compound & case & method & remark & result \\
\hline
clean Si(111) 2×2 surface with Si adatoms & reaction SiH2I2(g) → SiH2I* + I* (dissociative adsorption; SiH2I goes to the Si rest atom and I to the Si adatom) at an adatom and the nearest rest atom (bare Si and bare Si), 1.54 nm² simulation cell & transition-state theory on RPBE//r2SCAN+rVV10 & r2SCAN+rVV10 missed its lab check on barriers & base-10 logarithm of the per-site rate (s⁻¹, per free site) of barrier crossing from the gas at 1 Torr and 400 °C -2.5; base-10 logarithm of the per-site rate (s⁻¹, per free site) of barrier crossing from the gas at 1 Torr and 600 °C -1.8; base-10 logarithm of the per-site rate (s⁻¹, per free site) of barrier crossing from the gas at 1 Torr and 800 °C -1.3; base-10 logarithm of the per-site rate (s⁻¹, per free site) of barrier crossing from the gas at 1 Torr and 1000 °C -0.9 \\
an O vacancy near the interface of orthorhombic Hf0.5Zr0.5O2(100) on amorphous SiO2 & 1.8 Å into the orthorhombic Hf0.5Zr0.5O2 from interface 2 & HISS & one site in one model; shallow levels aren't counted & thermodynamically stable charge state at E$_{F}$ = E$_{VBM}$ of orthorhombic Hf$_{0.5}$Zr$_{0.5}$O$_{2}$ 2 e; favoured charge state with the Fermi level at the conduction band edge of orthorhombic Hf$_{0.5}$Zr$_{0.5}$O$_{2}$ -2 e \\
(Mg_Al, O_N) defect pair at the 180° domain wall parallel to (10$\bar{1}$0) in hexagonal wurtzite AlN & zigzag 180° wall of IDB* type, supercell charge 0, defect coordinates (0.333, 0.667, 0), (-0.333, 0.333, 0) in the cell of the non-polar parent, A = 185 Å² per defect & r2SCAN+rVV10 & - & shortest O bond length in the preferred domain 1.89 Å; net Bader charge of O in the lower-energy domain -1.79 e \\
Ir(111) with no preadsorbed species & band of the symmetric Pt-C stretch of CH3 bonded to Pt (one mode per cell) at the reacting site after the step Pt(MeCp)Me3 → Pt(MeCp)Me2* + Me*, slab model with a cell area of 1.0 nm² & rev-vdW-DF2 & such values missed their lab check in r2SCAN+rVV10; other bonds also changed, which the equation doesn't show; the product may have lower forms & ω$_{harm}$ 502 cm-1 \\